Calculated properties

| Crystal | Symmetry | Case | Functional | Average volume per atom [Å^3/atom] |
|---|---|---|---|---|
| Ge2Sb2Se2Te3 | Cm | -1.5% biaxial strain in the (100) plane | DFT-PBEsol | 27.2 |